Simulation summary

Compound	System	Method	Remark	+2/0 CTL referenced to the VBM of amorphous Al$_{2}$O$_{3}$ [eV]
O vacancy with added NH near the interface of amorphous Al$_{2}$O$_{3}$ on amorphous SiO$_{2}$	1.2 Å into the amorphous Al2O3 from interface 1	HSE06 hybrid DFT	one site in one model; the passivant doesn't stay bonded at the defect; this method missed its lab check	1.29